First-principles data

Within LAK on r²SCAN geometries, an O atom (bonded to 2 Ga and 1 Zn; 3.50 Å from the defect) at an O vacancy holding one H (charge -1; as H on metal; the missing O was bonded to 1 In and 2 Zn; nearest metals Zn at 1.9 Å, In at 2.4 Å, Zn at 2.8 Å, Ga at 3.2 Å and Ga at 3.4 Å) in amorphous InGaZnO4 of low density (5.24 g/cm³) (remark: such values missed their lab check; a learned potential made the glass; metals trap two of the electrons, and in HSE06 such forms are almost never as stable as charge +1) is found to have a C_Q (e²qQ/h) of ¹⁷O of 5.47 MHz.
A surface Ge atom (bonded to 2 Ge, and to 2 O of the adsorbate; 0.6 Å below the adsorbate-free surface's top heavy atom; one of 2 alike) beside reacted O3 (split into O (on Ge) and O2 (on Ge)) on adsorbate-free Ge(100) with buckled Ge-Ge dimers in a p(2×2) arrangement (θ = 0.78 nm⁻²) was studied in r²SCAN+rVV10 (remark: other products may be lower), where its min. Ge-Ge bond distance equals 2.47 Å, its max. Ge-Ge bond distance equals 2.53 Å, its smallest r(Ge–O) to the adsorbed species equals 1.83 Å and its length of the longest germanium–oxygen bond to the adsorbed species equals 1.95 Å.
Within DFT (r2SCAN), Cu (space group Fm-3m, No. 225) ([111] tensile deformation with full transverse and shear relaxation) (remark: past the first instability in r2SCAN) is found to have a shortest interatomic distance d(Cu–Cu) at the highest stress for pairs that were neighbours before straining of 2.45 Å and a d_max(Cu–Cu) at peak stress over the neighbour pairs of the undeformed lattice of 2.90 Å.
Within r²SCAN+SOC, TaPtTe5 (space group Cmcm, No. 63) (r2SCAN-optimized geometry with lattice parameters a < b < c) (remark: without dispersion, so weakly bound layers or chains may lie too far apart) is found to have a Sharvin conductance per unit area through the (111) plane of 0.228 ×10¹⁵ S/m².
Within hybrid DFT (HSE06), Hf on Si's site next to interstitial O in α-quartz SiO2 (space group P3221) (charge -1, spin 1/2, about C1 symmetry, nucleus: Si with 5 O at 1.65 to 1.79 Å, 1.79 Å from the atom with the most spin) (remark: the isotropic part lacks core polarization) is found to have a ²⁹Si A-tensor principal component of least magnitude of 40.7 MHz, an intermediate-magnitude principal value of the ²⁹Si hyperfine tensor of 44.2 MHz and a largest-magnitude principal component of A(²⁹Si) of 45.3 MHz.
Within r²SCAN+SOC + Boltzmann transport with a constant relaxation time, La3Ga (space group Pm-3m) (r2SCAN structure) (remark: the same calculation in r2SCAN missed its lab check on Hall coefficients for a constant mean free path; the lattice has imaginary phonons at 295 K in one or more functionals) is found to have a low-field Hall coefficient R0 at T = 295 K of -0.971 ×10⁻¹⁰ m³/C.
the gas-phase reaction NiBr2 + H2 → NiHBr + HBr was studied in r²SCAN-D4//PBE0-D3(BJ) (remark: not checked against measurements; the saddle lies below the separated products; oxidative addition wasn't searched), where its ΔH‡ (298 K), one step, relative to separated reactants equals 124.9 kJ/mol.
Within DFT (r2SCAN), a-Ga-Zn-O (Ga:Zn = 2:1) containing an H_i defect (total charge -1, hydroxyl O with neighbours Ga (1.90 Å) and Zn (1.95 Å), 1.7 Å between H and the next O) (remark: a learned potential made the glass; this method's wavenumbers just missed their lab check) is found to have a calculated harmonic O-H stretch frequency of 3236 cm-1, a bond length d(O-H) of 0.988 Å and a Bader charge of the hydrogen atom of 0.62 e.